Computed values

r²SCAN molecular dynamics predicts that the recoil ejection of HfF from the surface of initially bare amorphous HfO2, with O replaced by 2 F at 0.8 per nm² (outward-normal kick to the whole HfF group incl. shared ligands, 5 Hf-O and 1 F-Hf bonds to the surface, Hf 1.08 Å below the highest atom, 1.19 nm² cell, 0 K, one trajectory, 20.49 eV recoil, departing fragment = kicked atoms plus ligands that stayed on them, minus any that broke away) (remark: a learned potential made the glass) has a greatest force pulling the departing fragment back of 6.56 eV/Å and a rise of the departing fragment at the greatest force of 3.02 Å.
LAK on r²SCAN geometries gives an In atom (with a share of the trapped electrons; neighbours O at 2.13, 2.19 and 2.25 Å; nearest metal Ga at 2.88 Å; 2.83 Å from the defect) at interstitial H (charge -1; as a hydroxyl; nearest metals Ga at 2.4 Å, Ga at 2.4 Å, In at 2.8 Å, Ga at 2.9 Å and Ga at 3.0 Å) in amorphous In-Ga-Zn oxide (In:Ga:Zn = 1:2:1) (remark: such values missed their lab check, which had only other elements; a learned potential made the glass; it may ionize in a larger cell; metals trap two of the electrons, and in HSE06 such forms are almost never as stable as charge +1; includes a lasting rearrangement of the glass) a quadrupole coupling C_Q of ¹¹⁵In of -378 MHz and a field-gradient asymmetry η of 0.17.
DD-PBE0 on HSE06 geometries predicts that Ga on P's site in zinc-blende GaP (space group F-43m) (charge -1, spin 1/2, about Cs symmetry, nucleus: Ga with 4 P at 2.36 Å, 6.01 Å from the atom with the most spin, mean of 2 alike) has a net spin on the atom (in its Voronoi cell) of 0.017 electrons.
HISS predicts that interstitial Cl in amorphous Ga-Zn-O with an Ga/Zn atomic ratio of 1/1 (site-averaged, EF at the CBM, relative to ½Cl2) (remark: a learned potential made the glass; not checked against measurements) has a formation energy (charge -1) of -1.89 eV.
PBEsol gives S incorporated on the Ge sublattice in zincblende Ge0.5Si0.5 (ordered model, charge q = 0) (remark: rough, as its electronic state depends on the k-points; the force constants are rough) a stretching force constant between S and Si (the 4 nearest Si) of 1.0 eV/Å².
transition-state theory on r²SCAN+rVV10 predicts that a single Si adatom on 4H-SiC(0001), with one H on each top Si atom (remark: this method missed its lab check on barriers; the adatom is metastable, as it's lower once it enters or rearranges the surface; it has partly or wholly broken a bond of the surface; the prefactor is assumed, and may be tenfold off) has a rate per path of hopping in the easiest direction (25 °C) of 4.8e-09 s⁻¹, a rate per path of hopping in the easiest direction (100 °C) of 0.00011 s⁻¹, a rate per path of hopping in the easiest direction (250 °C) of 10 s⁻¹ and a rate per path of hopping in the easiest direction (400 °C) of 6200 s⁻¹.
PBEsol ΔSCF on r²SCAN+rVV10 geometries predicts that a surface O atom (bonded to H and 2 La, and to Al of the adsorbate; donating an H bond to O; 0.1 Å above the adsorbate-free surface's top heavy atom) beside the adsorbed product of the step O-AlMe(OiPr)* + H2O → O-Al(OH)(OiPr)* + CH4 (earlier: AlMe2(OiPr) monomer binds at O-H and loses Me as CH4) on hydroxylated hexagonal La2O3(0001) with a surface OH concentration of 10.0 × 10¹⁴ cm⁻² (areal coverage of 0.83 per square nanometer) (remark: its lab check passed, but had no case like this; one of several forms of this termination; the surface is metastable, as it has a lower form; the substrate's O line converged slowly; the product may have lower forms; a little less sure, as it converged slowly) has a core-level O 1s binding-energy shift (relative to the substrate's own line) of 2.94 eV.
LAK with a full core hole on r²SCAN geometries predicts that an O atom (neighbours Ga at 1.86 Å (which has 4 O), Ga at 1.87 Å (4 O), In at 2.10 Å (4 O)) in amorphous In-Ga-O with In:Ga = 1:2 (quenched structure 7, no defects, broadening of 1 eV, energy axis shifted so the ZnO peak matches experiment) (remark: such values missed their lab check; a learned potential made the glass) has an onset of the O K-edge absorption (where the cross-section reaches 0.25 Mb) of 532.22 eV, a centroid of the O K-edge absorption (over 528 to 548 eV) of 538.22 eV, a peak energy of the O K-edge absorption (1st of 3 peaks) of 535.7 eV, a peak energy of the O K-edge absorption (2nd of 3 peaks) of 537.7 eV and a peak energy of the O K-edge absorption (3rd of 3 peaks) of 541.0 eV.
harmonic transition-state theory on r²SCAN+rVV10//rev-vdW-DF2 predicts that the Si2Cl6* → SiCl2SiCl3* + Cl* step on Mo3Si(110) with Si termination and 7.4 Cl per nm² preadsorbed (slab cell with a surface area of 1.35 nm²) (remark: the same calculation in rev-vdW-DF2 missed its lab check on clean surfaces' barriers; the barrier may be too high, as the path starts above the reactants' lowest state; the layer rearranges into a higher form than its reference, and a lower one may exist; may be too fast, as any rise to the separated fragments isn't counted) has a log10 of the forward rate constant in s⁻¹ (200 °C) of -13.4, a log10 of the forward rate constant in s⁻¹ (300 °C) of -9.1, a log10 of the forward rate constant in s⁻¹ (400 °C) of -6.0 and a log10 of the reaction probability per collision from the gas (300 °C, if the layer doesn't block it) of -22.1.
r2SCAN gives Hf substituting for Si at the Lomer dislocation in Si (space group Fd-3m) (Burgers vector 1/2⟨110⟩, line along ⟨110⟩, glide plane (001), core structure: 5/7 ring, one defect per 15.4 Å of line) (remark: the crystal between the cell's cores is strongly sheared) a distance from Hf to its nearest atom (at the core, charge 0) of 2.57 Å, a Löwdin charge of Hf (at the core, charge 0) of 0.60 e, a distance of its best site from the core's centre (charge 0) of 4.4 Å and an excess Voronoi volume of its best site in the clean core (charge 0) of 1.9 %.
r2SCAN gives an O atom (bonded to 2 In and 2 Zn; 3.24 Å from the defect) at an O vacancy with one H 2.5 Å away (charge -1; as H on metal; the missing O was bonded to 1 In and 3 Zn; the metals nearest to the vacant site are Zn at 1.5 Å, Zn at 1.7 Å, In at 2.1 Å, Zn at 2.1 Å and Zn at 3.1 Å) in amorphous In-Zn oxide (In:Zn = 1:3) (remark: not checked against measurements; a learned potential made the glass; it may ionize in a larger cell; metals trap two of the electrons, and in HSE06 such forms are almost never as stable as charge +1; without the cell's charged background, about 0.2 eV higher per unit of positive charge; with the core hole its sign may differ) an initial-state O 1s binding-energy shift (relative to its element's mean in the defect-free film) of 0.35 eV and an initial-state O 1s binding-energy shift (relative to the same atom without the defect) of 0.24 eV.
PBEsol gives an isolated Pt adatom at the B-type step (triangular microfacet) on Rh(111) (remark: the same calculation in r2SCAN+rVV10 missed its lab check on metal adatoms) an adsorption energy at the step's foot, from the free atom (negative if bound) of -6.234 eV.
optB88-vdW//rev-vdW-DF2 gives the dissociation of adsorbed N2O into NO* and N* on Ru(0001) bearing 1.3 2,3-dimethyl-1,3-butadiene per nm² (1.59 nm² cell, dmbd: 2,3-dimethylbutadiene) (remark: the same calculation in rev-vdW-DF2 missed its lab check on clean surfaces' barriers; the top lies below the separated reactants or products) an activation barrier from the adsorbed reactant of -0.07 eV, a reverse activation barrier from the separately adsorbed products of 2.23 eV and an energy of the transition state relative to the gas-phase reactant of -1.34 eV.
r2SCAN gives an In atom (bonded to 5 O at 2.10 to 2.22 Å) in a-InGaZnO (In:Ga:Zn = 2:3:1) (undefected host, quenched structure no. 7) (remark: such values missed their lab check, which had only other elements; a learned potential made the glass) a quadrupole coupling C_Q of ¹¹⁵In of 187 MHz and a field-gradient asymmetry η of 0.81.
HSE06 gives Ru incorporated on the Ge sublattice in ordered GeSe0.75S0.25 (space group P-1) (ordered alloy, 2i site coordinated by 1 S and 2 Se, mean distance 2.53 Å) a distance from the Ru atom to its nearest neighbour, S (charge 0) of 2.42 Å, a displacement of the Ru atom from the lattice site (charge 0) of 0.94 Å, a distance from the Ru atom to its nearest neighbour, S (charge -1) of 2.44 Å, a displacement of the Ru atom from the lattice site (charge -1) of 0.93 Å, a distance from the Ru atom to its nearest neighbour, Ge (charge -2) of 2.40 Å and a displacement of the Ru atom from the lattice site (charge -2) of 0.91 Å.
r²SCAN+rVV10 predicts that the reaction Ti-O + NH3 → Ti-NH2 + H-O of one molecule with one Ti-O bond in amorphous SrTiO3 (mean over 3 typical bonds) (remark: this method missed its lab check on reaction energies; a learned potential made the glass; the search is unsure in glasses with a metal; at some sites the attacked bond doesn't fully break) has a reaction energy (from the free gas and the empty glass, negative if favourable) of 1.20 eV.